{"compound": "Sr4PSbCl2", "space_group": "P2/m", "method": "r2SCAN meta-GGA", "remark": "doubtful", "electron band mass [m₀]": 0.42}
{"compound": "HfV6Sn6", "space_group": "P6/mmm", "system": "(10-11) surface, 12.4 Å film", "method": "r2SCAN meta-GGA", "calculated band-gap energy [eV]": 0.00}
{"compound": "TaNbS4", "space_group": "P2/m", "method": "r2SCAN+D3(BJ)", "calculated band-gap energy [eV]": 0.00}
{"compound": "Pt10PbGeP2", "space_group": "I4/mmm", "method": "r2SCAN+SOC", "N(E) within ~0.4 eV of E_F [states/eV per atom]": 0.395}
{"compound": "Au2Ag4In3Sn", "space_group": "Amm2", "method": "r2SCAN meta-GGA", "remark": "doubtful", "length of lattice vector c [Å]": 14.85}
{"compound": "LaTiSnO6", "space_group": "I-4", "method": "SCAN", "remark": "doubtful: it includes the strain energy of another functional's geometry", "ΔE_f [eV atom⁻¹]": -2.65}
{"compound": "Pb5STe4", "space_group": "C2/m", "system": "Bi substituting for Pb (next to 6 Te), 1 in 15", "method": "r2SCAN meta-GGA", "energy of substitution [eV]": 1.31}
{"compound": "CaZnW2O8", "space_group": "I-4", "method": "HSE06 hybrid DFT", "remark": "doubtful: the cell and its end members may not have kept one structure", "energy relative to the composition-weighted average of CaWO4 and ZnWO4 in their I41/a forms [meV per atom]": 32.19}
{"compound": "Al12Si", "space_group": "Im-3", "system": "(001) surface, 3.8 Å film", "method": "r2SCAN meta-GGA", "specific surface energy [J/m^2]": 0.97}
{"compound": "VPd4Ni3Ge4", "space_group": "Amm2", "system": "neutral vanadium interstitial, 36-atom cell", "method": "DFT (PBEsol)", "largest host-atom relaxation distance [Å]": 0.526}
{"compound": "Hf2Zr2C3", "space_group": "P-1", "system": "neutral Zr-on-Hf antisite, 28-atom cell, from the pure elements", "method": "DFT (PBEsol)", "energy of formation [eV]": 0.09}
{"compound": "anti-K2NiF4-type Ca4Bi2O", "system": "Ge-for-Bi substitution (Ge_Bi), 1 in 10", "method": "DFT (PBEsol)", "remark": "doubtful", "energy of substitution [eV]": 1.23}